Computed values

SrWF6 in R-3 / r²SCAN+U / electron density of states mass: 10 m_e / effective density of conduction states at 300 K: 8e+20 per cm³ / distance to the next conduction band of its spin: 1.95 eV / distance to the conduction bottom of the other spin: 1.05 eV / hole mass: 17 m_e / hole density of states mass: 12 m_e
Cu2MgSiSe3S in Cm / r2SCAN / electron density of states mass: 0.20 m_e / effective density of conduction states at 300 K: 2.2e+18 per cm³ / distance to the next conduction band: 0.54 eV / hole mass: 1.0 m_e / hole density of states mass: 1.8 m_e / effective density of valence states at 300 K: 6.2e+19 per cm³
K2Na3TlBr6 in C2/m / r²SCAN+rVV10 / electron density of states mass: 1.9 m_e / effective density of conduction states at 300 K: 6.6e+19 per cm³ / distance to the next conduction band: 0.76 eV / hole mass: 1.5 m_e / hole density of states mass: 2.4 m_e / effective density of valence states at 300 K: 9.2e+19 per cm³
Pr4O4Se3 in Amm2 / r2SCAN / electron density of states mass: 0.73 m_e / effective density of conduction states at 300 K: 1.6e+19 per cm³ / distance to the next conduction band: 1.32 eV / hole mass: 0.66 m_e / hole density of states mass: 1.4 m_e / effective density of valence states at 300 K: 4.3e+19 per cm³
HgI3 in C2 / r²SCAN+rVV10 / electron density of states mass: 0.99 m_e / effective density of conduction states at 300 K: 2.5e+19 per cm³ / distance to the next conduction band: 0.54 eV / hole mass: 1.5 m_e / hole density of states mass: 3.5 m_e / effective density of valence states at 300 K: 1.6e+20 per cm³
Cs3TlCo2F8 in P-3m1 / r²SCAN+U / electron density of states mass: 4.6 m_e / effective density of conduction states at 300 K: 2.5e+20 per cm³ / distance to the next conduction band of its spin: 0.29 eV / hole density of states mass: 43 m_e / effective density of valence states at 300 K: 7e+21 per cm³ / distance to the next valence band of its spin: 0.00 eV
KPb2CeBr8 in P2/m / r²SCAN+U / electron density of states mass: 12 m_e / effective density of conduction states at 300 K: 9.8e+20 per cm³ / distance to the next conduction band of its spin: 0.00 eV / distance to the conduction bottom of the other spin: 0.64 eV / hole density of states mass: 19 m_e / effective density of valence states at 300 K: 2.1e+21 per cm³
RbCdInF6 in Imma / r2SCAN / electron density of states mass: 0.55 m_e / effective density of conduction states at 300 K: 1e+19 per cm³ / distance to the next conduction band: 3.38 eV / hole mass: 2.1 m_e / hole density of states mass: 2.5 m_e / effective density of valence states at 300 K: 9.9e+19 per cm³
BaSc2Te4 in Pnma / r²SCAN+rVV10 / electron density of states mass: 0.65 m_e / effective density of conduction states at 300 K: 1.3e+19 per cm³ / distance to the next conduction band: 0.14 eV / hole mass: 0.45 m_e / hole density of states mass: 0.66 m_e / effective density of valence states at 300 K: 1.3e+19 per cm³
Ra3Cm2MoO9 in P-3m1 / r2SCAN / electron density of states mass: 3.6 m_e / effective density of conduction states at 300 K: 1.7e+20 per cm³ / distance to the next conduction band of its spin: 0.11 eV / hole mass: 5.8 m_e / hole density of states mass: 14 m_e / effective density of valence states at 300 K: 1.3e+21 per cm³
C15H11BF2N2 in C2/c / r²SCAN+rVV10 / electron density of states mass: 6.2 m_e / effective density of conduction states at 300 K: 3.9e+20 per cm³ / distance to the next conduction band: 0.01 eV / hole mass: 13 m_e / hole density of states mass: 13 m_e / effective density of valence states at 300 K: 1.1e+21 per cm³
Cs2BeGeO4 in Fddd / r2SCAN / electron density of states mass: 0.43 m_e / effective density of conduction states at 300 K: 7e+18 per cm³ / distance to the next conduction band: 0.88 eV / hole mass: 5.9 m_e / hole density of states mass: 9.6 m_e / effective density of valence states at 300 K: 7.5e+20 per cm³